We ran r²SCAN on SnCaTe₂ (No. 123) and found that its calculated direct band gap is 0.428 eV.
When ordered Zn₀.₂₅Cd₀.₇₅Se (No. 215) is calculated with GGA-PBEsol, the density is 5.613 g/cm³, the avg. NN distance rNN is 2.523 angstrom, the lattice parameter a is 5.968 angstrom and the mean distance between the zinc site and the 4 closest atoms is 2.460 angstrom.
We ran vdW-DF-cx on Al₂TiSi₂ (No. 164) (lattice fixed to that of ScAl₂Si₂) and found that its electronic DOS in a window of about ±0.2 eV centered on the Fermi energy is 0.521 states/eV per atom.
When VTa₅C₃ (No. 156) is calculated with r2SCAN+D3(BJ)-ATM, the heat of formation is -0.7 eV/atom.
When Pd2Ge (I4/mmm) is calculated with GGA-PBEsol, the resistivity ρ at 300 K is 7 μΩ cm.
We ran MACE-MPA-0 (machine-learned potential) on ordered InP₀.₄Sb₀.₆ (No. 119) and found that its mean atomic volume is 32 Å³/atom.
When SnPdSe₄ (No. 12) is calculated with r2SCAN+D3(BJ) (remark: without LO-TO splitting), the maximum zone-center phonon frequency (no LO-TO splitting) is 250 cm^-1.
We ran MACE-MPA-0 (machine-learned potential) on RuNbZrC (No. 186) and found that its compression modulus is 194 GPa.
We ran TPSS on Al₃RhIr₂ (No. 65) (+2% (001) biaxial strain, out-of-plane dimension fixed) and found that its electronic DOS in a window of about ±0.2 eV centered on the Fermi energy is 0.373 states/eV per atom.
When Pt₂W (No. 71) is calculated with GGA-PBEsol, the electronic DOS in a window of about ±0.2 eV centered on the Fermi energy is 0.548 states/eV per atom and the average band velocity magnitude at EF is 5.702 10⁵ m/s.
We ran DFT-LDA on HfPtSSe3 (P3m1) and found that its heat of formation is -1.0 eV/atom.
We ran PET-OMat-S (machine-learned potential) on Ni₂TaAs₂ (No. 164) and found that its minimum optical phonon frequency ω_min at the Γ point (imaginary modes negative) is 92.36 cm^-1.
We ran HSE on PbGe₃Si (No. 44) (under uniaxial strain of -3% in the [010] direction) and found that its mean atomic volume is 25 Å³/atom.
We ran PET-OMAD-S (machine-learned potential) on WNb₂Ta₃ (No. 65) and found that its mean atomic volume is 17 Å³/atom.
When Ba₄C₃F (No. 221) is calculated with GGA-PBEsol (remark: doubtful: the cell is unstable against strain in DFT), the single-crystal elastic constant C11 is 8.09 GPa, the single-crystal elastic constant C12 is 68.34 GPa and the single-crystal elastic constant C44 is 21.59 GPa.
We ran TASK on AlSc₅N₆ (No. 47) and found that its direction-averaged hole mass mh (harmonic mean) is 0.368 mₑ.